DFT-PBEsol predicts that YScGaN3 (space group P3m1) (on the lattice of YScInN3) has a hole eff. mass (directional harmonic avg.) of 0.586 m_0.

DFT-PBEsol predicts that ordered AlAs0.5Sb0.5 (space group P-4m2) has a crystal density of 4.000 g/cm3, a mean nearest-neighbour distance of 2.535 Å, a length of lattice vector a of 4.190 Å, a c-axis lattice parameter of 5.926 Å and an average distance from the Al site to its 4 nearest neighbors of 2.568 Å.

DFT-PBEsol gives Co3Fe5 (space group Im-3m) a D(E) averaged from about 0.2 eV below to about 0.2 eV above EF of 0.413 states/eV per atom, a spin polarization near EF of -21.19 % and a largest local spin magnetic moment μ_spin of 2.667 Bohr magnetons.

DFT (LDA) predicts that Ti2TaHfSi4 (space group Pmmm) has a D(E) averaged from about 0.2 eV below to about 0.2 eV above EF of 0.559 states/eV per atom.